| Crystal | Symmetry | Case | Theory | Remark | Mobility of electrons in the cell [cm²/(V s)] | Mobility of holes in the cell [cm²/(V s)] |
|---|---|---|---|---|---|---|
| YSb$_3$Te$_6$ | P2$_1$/m | - | AMSET (on r2SCAN's bands) | - | 48.4 | 30.3 |
| ordered ZnSe$_{0.8}$S$_{0.2}$ | R3m | light: 450, lifetime: 1, gap: G0W0, bands: semilocal | AMSET (on r2SCAN's bands) | - | 411.0 | 51.3 |
| AgAlTe2 | I-42d | light: 520, lifetime: 1, gap: HSE06, bands: semilocal, shift: 0.34 | AMSET (on r2SCAN's bands) | with an input set by hand | 608.6 | 89.6 |
| ordered GeSe$_{0.5}$S$_{0.5}$ | P$\bar{1}$ | light: sun, lifetime: 1, gap: HSE06, bands: semilocal | AMSET (on r2SCAN's bands) | - | 206.8 | 29.0 |
| double perovskite InAgCs$_2$F$_6$ | Fm$\bar{3}$m | - | AMSET (on r2SCAN's bands) | - | 13.4 | 0.7 |
| chalcopyrite-type CuPN$_2$ | - | - | AMSET (on r2SCAN's bands) | - | 623.1 | 19.3 |
| IrAsTe | P2$_1$3 | - | AMSET (on r2SCAN's bands) | - | 96.8 | 316.3 |
| RbGe$_3$As$_3$ | Pnma | - | AMSET (on r2SCAN's bands) | - | 75.1 | 10.0 |
| PtGeSe | Pca21 | - | AMSET (on r2SCAN's bands) | - | 869.9 | 349.2 |
| ErAlO3 | Pnma | - | AMSET (on r2SCAN's bands) | - | 12.6 | 9.0 |
| InAsTe | Pnma | - | AMSET (on r2SCAN's bands) | - | 590.3 | 209.9 |
| Sr$_3$Si$_2$As$_4$ | C2/c | - | AMSET (on r2SCAN's bands) | - | 55.2 | 31.0 |
| CdLuCsTe$_3$ | Cmcm | - | AMSET (on r2SCAN's bands) | - | 16.7 | 22.5 |
| Cd$_3$Te$_2$Se | Cc | - | AMSET (on r2SCAN's bands) | - | 633.3 | 34.6 |
| LiIn₂AsS₂ | I-4m2, No. 119 | - | AMSET (on r2SCAN's bands) | - | 353.6 | 40.0 |
| MoHoB$_4$ | Pbam | - | AMSET (on r2SCAN's bands) | - | 364.9 | 431.1 |
| Nb$_6$LiCl$_{19}$ | Pmma | - | AMSET (on r2SCAN's bands) | - | 1.1 | 1.3 |
| SbAsSe$_3$ | P2$_1$/c | light: 638, lifetime: 1, gap: HSE06, bands: semilocal | AMSET (on r2SCAN's bands) | - | 16.7 | 45.7 |
| IrSbTe | P2$_1$3 | - | AMSET (on r2SCAN's bands) | - | 108.5 | 301.3 |
| SnGa$_4$Sb$_2$Te | I$\bar{4}$2m | light: sun, lifetime: 1, gap: HSE06, bands: semilocal, shift: 0.08 | AMSET (on r2SCAN's bands) | with an input set by hand | 50054.7 | 448.2 |
| Li2Mo3S4 | P1 | light: 405, lifetime: 1, gap: G0W0, bands: semilocal | AMSET (on r2SCAN's bands) | - | 33.7 | 12.8 |
| AlGaSeS$_2$ | Cmc2$_1$ | - | AMSET (on r2SCAN's bands) | - | 102.5 | 28.5 |
| ordered Mg$_{0.5}$Cd$_{0.5}$Se | Pmn2$_1$ | - | AMSET (on r2SCAN's bands) | - | 202.3 | 17.7 |
| ZrGeO$_3$ | R$\bar{3}$ | - | AMSET (on r2SCAN's bands) | - | 28.0 | 53.7 |
| Sr5Bi2Te2Se6 | P-3m1 | light: sun, lifetime: 1, gap: G0W0, bands: semilocal | AMSET (on r2SCAN's bands) | - | 141.5 | 31.6 |
| BaSiP$_2$ | C2/c | - | AMSET (on r2SCAN's bands) | - | 31.8 | 2.0 |
| Tb2Se3 | Pnma | - | AMSET (on r2SCAN's bands) | - | 61.0 | 29.4 |
| Ga$_2$Ag$_2$TeS$_3$ | C2 | - | AMSET (on r2SCAN's bands) | - | 328.4 | 31.4 |
| ordered Sb$_2$Se$_{1.5}$S$_{1.5}$ | Pmc2$_1$ | - | AMSET (on r2SCAN's bands) | without piezoelectric scattering | 39.2 | 8.0 |
| ZrS3 | P21/m | - | AMSET (on r2SCAN's bands) | - | 47.3 | 39.8 |
| AgPt2Se3 | P-3m1 | - | AMSET (on r2SCAN's bands) | - | 1242.7 | 53.6 |
| orthorhombic zinc tin nitride | Pna2$_1$ | light: lamp, lifetime: 1, gap: HSE06, bands: semilocal, shift: -0.14 | AMSET (on r2SCAN's bands) | with an input set by hand | 3882.8 | 52.6 |